Simulation summary

According to DFT (r2SCAN), a Ga atom (bonded to 4 O; 3.93 Å from the defect) at an O vacancy holding one H (charge -1; as H on metal; the missing O was bonded to 2 Ga and 1 Zn; nearest metals Ga at 1.5 Å, Ga at 1.6 Å, Zn at 2.0 Å, Ga at 3.5 Å and Zn at 3.5 Å) in amorphous indium gallium zinc oxide with an atomic ratio of In:Ga:Zn = 1:3:2 (remark: not checked against measurements; a learned potential made the glass; metals trap two of the electrons, and in HSE06 such forms are almost never as stable as charge +1; without the cell's charged background, about 0.2 eV higher per unit of positive charge; with the core hole its sign may differ) has an initial-state ΔBE(Ga 1s) vs. the Ga mean in the defect-free film of 0.05 eV and an initial-state Ga 1s core-level binding energy shift relative to the same atom in the defect-free structure of -0.06 eV.
According to DFT (r2SCAN), the 6 Zn atoms in amorphous indium gallium zinc oxide with an atomic ratio of In:Ga:Zn = 10:1:1 (quenched, defect-free, sample ID 6) (remark: such values missed their lab check; a learned potential made the glass) has a mean absolute ⁶⁷Zn quadrupolar coupling constant C_Q over all sites of 18.7 MHz and a magnitude of the ⁶⁷Zn quadrupole coupling constant C_Q averaged over the 4 atoms with 4 O nearest neighbors of 19.8 MHz.
According to DFT (r2SCAN), the point defect Be_Ga in ZnInGaO4 (space group R3m) (ordered structure, +1 charge state) has a shortest Be–O interatomic distance of 1.62 angstrom, a Be–O stretching force constant for the nearest O atom of 6.0 eV/Å², a separation of beryllium from its 2nd nearest neighbouring oxygen atom of 1.67 angstrom, a radial Be–O force constant kr (2nd closest neighbouring O atom) of 5.3 eV/Å², a 3rd to 4th shortest Be–O interatomic distance of 1.71 angstrom and a Be–O stretching force constant for the 3rd to 4th nearest O atoms of 1.9 eV/Å².
At the ωB97X-D3(BJ) level, the gas-phase abstraction GaF3 + GeH3 → GaF2 + GeH3F shows a ΔS‡ (298 K, 1 bar, doublet path, vs. separated reactants) of -139.4 J/(mol K) and a ΔE_ZPE (doublet TS minus separated reactants) of 7.1 kJ/mol.
At the hybrid DFT (HSE06) level, the Sb_Si defect near the polar-face SiO2/4H-SiC interface (1.3 Å from the SiO2/4H-SiC(000-1) interface (C face, interface 2), on the SiC side, site bonded to 4 C) (remark: one site in one model; includes a wider rearrangement of the stack; not converged with the cell's size; this method missed its lab check) shows an effective correlation energy U for defect charge q = 0 of -2.87 eV.
According to BEEF-vdW on rev-vdW-DF2 geometries, an ordered monolayer of the amine C4H11N (R-NH2 → RNH2*, R = butyl) on bare β-Mo2N(001) (grafting density 3.69 molecules/nm², 2 per simulation cell) (remark: not checked against measurements; r2SCAN+rVV10's magnetism here may be an artefact) has a work function of the surface without the monolayer of 4.06 eV.
According to TASK on r2SCAN geometries, GaN (P63mc) with In on 1.39% of the Ga sites (6.1×10²⁰ cm⁻³) (periodic array of neutral dopants, at the undoped r2SCAN lattice, no spin-orbit coupling) (remark: not checked against measurements) has a number of itinerant carriers in the host bands per dopant of 0.00.
At the hybrid DFT (HSE06) level, the Cd_In–Cd_In center in ZB InP (charge -1, spin 1/2, about C2v symmetry, nucleus: In with 4 P at 2.55 to 2.56 Å, 10.54 Å from the atom with the most spin, mean of 2 alike) (remark: probably depends on the cell's size; rough, as it's sensitive to the k-mesh; the isotropic part lacks core polarization) shows a ¹¹⁵In isotropic hyperfine constant of -20.3 MHz and a ¹¹⁵In anisotropic HF coupling A_aniso (A∥ = A_iso + 2A_aniso) of 2.05 MHz.
At the DFT (r2SCAN) level, the Ca_Y–Al_Y center in cubic Y2O3 (charge -1, C1 symmetry, atom: the defect's Al, with 4 O as neighbours) shows an on-site IFC along the stiffest principal axis (rest of the lattice fixed) of 19.6 eV/Å², a middle eigenvalue of the on-site force-constant matrix with all other atoms held fixed of 16.9 eV/Å² and an on-site force constant along the softest direction (all other atoms fixed) of 16.0 eV/Å².
According to r2SCAN-D4//ωB97X-D3(BJ), the gas-phase ligand exchange Ru(CH2CHCH2)2(cod) + Si2H6 → RuH(CH2CHCH2)(cod) + CH2CHCH2SiH2SiH3 (cod: 1,5-cyclooctadiene) (remark: not checked against measurements) has an enthalpy of the singlet transition state relative to the separated reactants at 298 K of 114.3 kJ/mol.
At the DFT-PBEsol level, a single Os adatom on Pd(100) (remark: the adatom is metastable, as it's lower once it enters or rearranges the surface) shows a d_min(adatom–Pd) at the lowest-energy adsorption site of 2.44 angstrom, a perpendicular height over the clean surface's highest atom, in the most favorable site of 1.38 angstrom, a net Bader charge at the lowest-energy adsorption site of 0.25 e and an absolute Hirshfeld spin moment of the adatom at its most stable site of 2.26 Bohr magnetons.
At the optB88-vdW//rev-vdW-DF2 level, the reaction Rh(EtCp)(cod)* + O* → Rh(cyclo[C(CHCH3)CHCHCHCH])(cod)* + OH* on Rh(211) (cod: 1,5-cyclooctadiene) (remark: the same calculation in rev-vdW-DF2 missed its lab check; an adsorbate's ring lies on the surface, and has nearly left its metal; the barrier may be far too high, as the path may not begin at the reactant's lowest pose) shows an activation energy relative to the separately adsorbed reactants of 1.48 eV.
At the r2SCAN+rVV10 on r2SCAN geometries level, an extra W atom in hydrogenated amorphous silicon nitride (SiN:H) with 20% H (mean over cells' lowest sites) (remark: not checked against measurements; the glass is a bond-switching model; the guest binds to a flaw of the glass in some cells; inside a band) shows a trap level Et − Ev (+4/+2) of -0.06 eV.
According to r2SCAN+rVV10, the band of the Si-O stretch of OH bonded to Si (one mode per cell) at the reacting site after the step O-H* + GaMe3 → O-GaMe2* + CH4 on alpha-cristobalite SiO2 (101) surface carrying 4.9 × 10¹⁴ single silanols/cm² (simulation cell of 1.6 nm²) (remark: the product may have lower forms) has a bond length averaged over the stretching bonds of 1.628 angstrom and a longitudinal Cartesian force constant between the bonded atoms of 26.3 eV/Å².
According to RPBE//r2SCAN+rVV10, the reaction NH3 → NH2* + H* (dissociative adsorption) on unpassivated Pt(111) surface (surface supercell of 1.07 nm²) (remark: not checked against measurements; its electronic state is in doubt) has an E_ads before reaction (negative = bound) of -0.58 eV, a reaction energy from separated reactants to product of 0.65 eV and an energy of reaction from isolated reactants to product, at the best site identified of 0.22 eV.
At the LAK on r2SCAN geometries level, an In atom (bonded to 5 O; 2.18 Å from the defect) at an O vacancy (charge +2; the missing O was bonded to 2 In and 2 Zn; nearest metals In at 2.2 Å, Zn at 2.5 Å, Zn at 2.5 Å, Zn at 2.9 Å and Zn at 3.2 Å) in amorphous indium gallium zinc oxide with an atomic ratio of In:Ga:Zn = 5:1:6 (remark: such values missed their lab check, which had only other elements; a learned potential made the glass; includes a lasting rearrangement of the glass) shows a ¹¹⁵In nuclear quadrupole coupling constant (C_Q) of 225 MHz.